First-principles data

| Crystal | System | Method | Remark | √(C<sub>33</sub>^D/ρ) [km/s] |
|---|---|---|---|---|
| ZnO (wurtzite), Li content 16.7% and In content 16.7% of cation sites | fully relaxed Zn<sub>32</sub>Li<sub>8</sub>In<sub>8</sub>O<sub>48</sub> supercell, one special quasi-random structure | r2SCAN meta-GGA | not checked against measurements | 5.42 |
| Y-doped wurtzite Al<sub>0.75</sub>Sc<sub>0.25</sub>N with Y on 8.33% of cation sites | fully relaxed Al<sub>32</sub>Sc<sub>12</sub>Y<sub>4</sub>N<sub>48</sub> supercell, one special quasi-random structure | DFT (PBEsol) | - | 8.38 |
| GaN (wurtzite), Zn content 33.3% and Nb content 16.7% of cation sites | fully relaxed Ga<sub>24</sub>Zn<sub>16</sub>Nb<sub>8</sub>N<sub>48</sub> supercell, one special quasi-random structure | HSE06 hybrid DFT | not checked against measurements | 6.60 |
| wurtzite Zn0.67Mg0.33O with La on 8.33% of the cation sites and compensating vacancies on 4.17% of the cation sites | stress-free, one quasi-random Zn26Mg16La4O48 cell | DFT-LDA | not checked against measurements | 6.22 |
| Sc-doped wurtzite AlN with Sc on 25% of cation sites | (0001) film, biaxial strain ε = -2%, one quasi-random cation arrangement in an Al<sub>36</sub>Sc<sub>12</sub>N<sub>48</sub> cell | DFT-LDA | not checked against measurements | 9.55 |
| wurtzite Al0.75Sc0.25N with Zn on 18.8% of the cation sites and compensating vacancies on 6.25% of the N sites | stress-free, one quasi-random Al27Sc12Zn9N45 cell | HSE06 hybrid DFT | - | 7.88 |
| B-doped wurtzite AlN with B on 16.7% of cation sites | (0001) film, biaxial strain ε = -3%, one quasi-random cation arrangement in an Al<sub>40</sub>B<sub>8</sub>N<sub>48</sub> cell | DFT (PBEsol) | not checked against measurements; linear only in small strains | 9.99 |
| wurtzite GaN with Ca on 8.33% of the cation sites and Zr on 8.33% of the cation sites | (0001) film at +2% biaxial strain, one quasi-random Ga40Ca4Zr4N48 cell | r2SCAN+rVV10 | not checked against measurements | 7.12 |
| cation-deficient wurtzite Al<sub>0.75</sub>Sc<sub>0.25</sub>N with 2.08% of cation sites vacant to compensate Hf on 6.25% of cation sites | (0001) film, biaxial strain ε = 0%, one quasi-random cation arrangement in an Al<sub>32</sub>Sc<sub>12</sub>Hf<sub>3</sub>N<sub>48</sub> cell | r2SCAN+rVV10 | not checked against measurements | 8.34 |
| Gd-doped wurtzite Ga<sub>0.75</sub>Sc<sub>0.25</sub>N with Gd on 4.17% of cation sites | fully relaxed Ga<sub>34</sub>Sc<sub>12</sub>Gd<sub>2</sub>N<sub>48</sub> supercell, one special quasi-random structure | r2SCAN+rVV10 | not checked against measurements | 7.03 |
| cation-deficient wurtzite ZnO with 2.08% of cation sites vacant to compensate Ti on 2.08% of cation sites | fully relaxed Zn<sub>46</sub>TiO<sub>48</sub> supercell, one special quasi-random structure | HSE06 hybrid DFT | not checked against measurements | 6.29 |
| AlN (wurtzite), Ca content 8.33% and Ge content 8.33% of cation sites | fully relaxed Al<sub>40</sub>Ca<sub>4</sub>Ge<sub>4</sub>N<sub>48</sub> supercell, one special quasi-random structure | r2SCAN+rVV10 | - | 10.09 |
| GaN in the wurtzite structure with 4.17% of its cations and 4.17% of its nitrogen atoms removed to form compensating vacancies | relaxed lattice, Ga<sub>46</sub>N<sub>46</sub> simulation cell | DFT-LDA | not checked against measurements | 7.50 |
| GaN (wurtzite), Zn content 4.17% and Zr content 4.17% of cation sites | fully relaxed Ga<sub>44</sub>Zn<sub>2</sub>Zr<sub>2</sub>N<sub>48</sub> supercell, one special quasi-random structure | DFT-LDA | not checked against measurements | 7.84 |
| B-doped wurtzite Al<sub>0.67</sub>Sc<sub>0.33</sub>N with B on 4.17% of cation sites | fully relaxed Al<sub>30</sub>Sc<sub>16</sub>B<sub>2</sub>N<sub>48</sub> supercell, one special quasi-random structure | r2SCAN+rVV10 | - | 8.90 |
| Al<sub>0.75</sub>Sc<sub>0.25</sub>N (wurtzite), Ca content 4.17% and Hf content 4.17% of cation sites | fully relaxed Al<sub>32</sub>Sc<sub>12</sub>Hf<sub>2</sub>Ca<sub>2</sub>N<sub>48</sub> supercell, one special quasi-random structure | r2SCAN meta-GGA | - | 8.56 |